Task: estimate the LDA result for the (110) surface plane of metallic silver (Ag) (4.2 Å film) (remark: doubtful).
Answer: average DOS within approximately ±0.2 eV of the Fermi level 0.318 states/eV per atom

Q: What does HSEsol give for an isolated sheet of BiSb3Te4Se2 (remark: doubtful)?
A: The IP is 5.57 eV.

Q: What does PBEsol give for the (100) surface plane of Ti8CN3 in Cmmm (10.4 Å film)?
A: The average DOS within approximately ±0.2 eV of the Fermi level is 0.864 states/eV per atom.

Q: What does rev-vdW-DF2 give for an As-on-Se substitution (AsSe) (next to 3 W) in ordered W0.5Mo0.5SeTe in P3m1 (25% As)?
A: The cell length a is 3.422 Å, the lattice parameter c is 13.47 Å, the mean distance between the dopant and its 3 nearest neighbours is 2.543 Å and the atomic volume change ΔΩ/Ω_0 is -0.655 %.